Calculated properties

compound; space group; system; method; density of states within about 0.4 eV of the Fermi level [states/eV per atom]
GeSiW; #123; tin dopant on a germanium site (SnGe), substitution level 1/8; DFT (PBEsol); 0.212